First-principles data

MgCdTe2 (space group R3m), (11-20) surface, 4.6 Å thick film by DFT-LDA → ionisation energy 5.8 eV